DFT results

Ti₂VCo₃ (P3̄m1, No. 164) | r2SCAN meta-GGA | worst-axis ρ0λ: 14.5 ×10⁻¹⁶ Ω m² | transport spin polarization Pt: 42 %
KSn₂P₂ (R3̄m, No. 166) | r2SCAN+rVV10 | worst-axis ρ0λ: 122 ×10⁻¹⁶ Ω m²
VW (P4/nmm, No. 129) | r2SCAN meta-GGA | worst-axis ρ0λ: 6.23 ×10⁻¹⁶ Ω m²
LiYb₂Fe₂N₃ (C2/c, No. 15) | r2SCAN meta-GGA | worst-axis ρ0λ: 296 ×10⁻¹⁶ Ω m²
Mg2AgGa (P4/mmm) | r2SCAN meta-GGA | worst-axis ρ0λ: 9.96 ×10⁻¹⁶ Ω m²
Sr2Rh4Sn3Sb (P-4m2) | r2SCAN meta-GGA | worst-axis ρ0λ: 56.3 ×10⁻¹⁶ Ω m²
Ba2RhAg (Amm2) | r2SCAN meta-GGA | worst-axis ρ0λ: 182 ×10⁻¹⁶ Ω m²
YNiZn₂ (Cmcm, No. 63) | r2SCAN meta-GGA | worst-axis ρ0λ: 21.0 ×10⁻¹⁶ Ω m²
AgAuNb₂S₄ (P3̄m1, No. 164) | r2SCAN meta-GGA | worst-axis ρ0λ: 384 ×10⁻¹⁶ Ω m²
Ba₂PtAuN (P4/mmm, No. 123) | r2SCAN+rVV10 | worst-axis ρ0λ: 25.9 ×10⁻¹⁶ Ω m²
Ba₂Ga₃Al₆ (P6̄2m, No. 189) | r2SCAN meta-GGA | worst-axis ρ0λ: 27.8 ×10⁻¹⁶ Ω m²
MnAu₇ (I4/mmm, No. 139) | r2SCAN meta-GGA | worst-axis ρ0λ: 12.6 ×10⁻¹⁶ Ω m² | transport spin polarization Pt: 37 %
LaCo3 (Pmmn) | r2SCAN meta-GGA | worst-axis ρ0λ: 63.6 ×10⁻¹⁶ Ω m²
Y₂CoNi (P2₁/m, No. 11) | r2SCAN meta-GGA | worst-axis ρ0λ: 35.0 ×10⁻¹⁶ Ω m²
MgCuGa₅ (P4/mmm, No. 123) | r2SCAN meta-GGA | worst-axis ρ0λ: 8.78 ×10⁻¹⁶ Ω m²
SbTe₃ (C2/m, No. 12) | r2SCAN+rVV10 | worst-axis ρ0λ: 8.14 ×10⁻¹⁶ Ω m²
Sr₂RhPt₃ (R3̄m, No. 166) | r2SCAN meta-GGA | worst-axis ρ0λ: 20.1 ×10⁻¹⁶ Ω m²
MgCoAl₄ (Pmma, No. 51) | r2SCAN meta-GGA | worst-axis ρ0λ: 33.1 ×10⁻¹⁶ Ω m²
Sc3Ni8Au (R3m) | r2SCAN meta-GGA | worst-axis ρ0λ: 15.1 ×10⁻¹⁶ Ω m² | transport spin polarization Pt: -11 %
BaSrAg (I4mm) | r2SCAN meta-GGA | worst-axis ρ0λ: 29.7 ×10⁻¹⁶ Ω m² | transport spin polarization Pt: -1 %
Ca₅Ag₂Zn (I4/mcm, No. 140) | r2SCAN meta-GGA | worst-axis ρ0λ: 23.9 ×10⁻¹⁶ Ω m²
Hf₆NiSb₂ (P6̄2m, No. 189) | r2SCAN meta-GGA | worst-axis ρ0λ: 93.7 ×10⁻¹⁶ Ω m²
MgPd₈Ga₂ (C2/m, No. 12) | r2SCAN meta-GGA | worst-axis ρ0λ: 16.2 ×10⁻¹⁶ Ω m²
Pt₂ZnAl (P4/mmm, No. 123) | r2SCAN meta-GGA | worst-axis ρ0λ: 16.0 ×10⁻¹⁶ Ω m²
FeTa₂Se₄ (C2/m, No. 12) | r2SCAN meta-GGA | worst-axis ρ0λ: 163 ×10⁻¹⁶ Ω m²
ScAl₂ (P6₃/mmc, No. 194) | r2SCAN meta-GGA | worst-axis ρ0λ: 15.9 ×10⁻¹⁶ Ω m²
InGa5 (Immm) | r2SCAN meta-GGA | worst-axis ρ0λ: 13.7 ×10⁻¹⁶ Ω m²
Sc5GeTe5 (C2/m) | r2SCAN+rVV10 | worst-axis ρ0λ: 44.5 ×10⁻¹⁶ Ω m²
Sc₃In₂Te₆ (C2/m, No. 12) | r2SCAN+rVV10 | worst-axis ρ0λ: 61.3 ×10⁻¹⁶ Ω m²
Mn₂RuN (R3m, No. 160) | r2SCAN meta-GGA | worst-axis ρ0λ: 16.2 ×10⁻¹⁶ Ω m²
SrRhPdSb2 (P4/nmm) | r2SCAN meta-GGA | worst-axis ρ0λ: 30.2 ×10⁻¹⁶ Ω m²
La₄AmN₅ (I4, No. 79) | r2SCAN meta-GGA | worst-axis ρ0λ: 328 ×10⁻¹⁶ Ω m²